Calculated properties

crystal	symmetry	system	method	remark	result
SiOₓ (amorphous, x = 1.75, cell formula Si40O70)	-	reaction Si-O + H2O → Si-OH + H-O of one molecule with one Si-O bond, at one 1.64 Å bond picked for a low transition state and for a low product, with the attacked Si bonded to 3 O and 1 Si, and the leaving O to 2 Si at an angle of 139° to the bond, at the transition state	r²SCAN+rVV10	the glass is a bond-switching model	Bader atomic charge Q of the attacked silicon centre 2.56 e; leaving O Bader charge -1.56 e; QTAIM charge of the molecule's O atom -1.43 e; atoms-in-molecules (AIM) net charge of the transferred hydrogen 0.67 e
YAg	Pm-3m	-	PBEsol + Boltzmann transport with electron-phonon scattering	the same calculation in r2SCAN missed its lab check on Hall coefficients for a constant mean free path	weak-field ordinary Hall coefficient at 295 K 1.80 ×10⁻¹⁰ m³/C; phonon-limited Hall mobility μH at 295 K 10 cm²/(V s)
perovskite-type CaHfO3	-	orthorhombic Pnma, fully relaxed, pseudocubic setting with a ≤ b ≤ c	PBEsol	not checked against measurements	mean bridging-anion bond angle between neighbouring octahedra 145.7 degrees; largest cell-angle deviation Δθ_max from 90° 1.9 degrees
TS1 for Ge-Si cleavage of Ge(SiH3)F2-SiH3 (SiGe cluster model) by aqueous F⁻	-	3 further explicit waters, etchant at 1 mol/L, associative path; at this point: Ge-F forms	B3LYP-D4/C-PCM	-	interatomic distance r(Ge-Si) for the bond to the departing group 2.395 Å; absolute value of the imaginary frequency 46 1/cm; length of the partially formed Ge-F bond 3.372 Å; ∠(incoming group···central atom–leaving group) 83 degrees